{"formula": "Nb3AlC2N2", "sg": "P3m1, no. 156", "case": "neutral vacant C site (VC) (site 1 of 2), 32-atom cell, from the pure elements", "xc": "SCAN", "remark": "doubtful: it includes the strain energy of another functional's geometry", "formation energy E_f [eV]": 0.35}
{"formula": "Cu2CdGeS2Te2", "sg": "Fmm2, no. 42", "case": "neutral Cd-on-Cu antisite (CdCu), 32-atom cell, from the pure elements", "xc": "PET-OMAD-S (machine-learned potential)", "formation energy E_f [eV]": 0.00}
{"formula": "SnHgSe2", "sg": "R3m", "case": "neutral Se vacancy (next to 3 Hg), 28-atom cell, from the pure elements", "xc": "r2SCAN+D3(BJ)", "formation energy E_f [eV]": 1.33}
{"formula": "VZn7", "sg": "Fm-3m, no. 225", "case": "neutral vacant Zn site (Va_{Zn}) (next to 2 V and 10 Zn), 32-atom cell, V-rich", "xc": "r2SCAN+D3(BJ)-ATM", "remark": "doubtful: the cells may be in different spin or electronic states, so their differences needn't come from the stated change", "formation energy E_f [eV]": -0.05}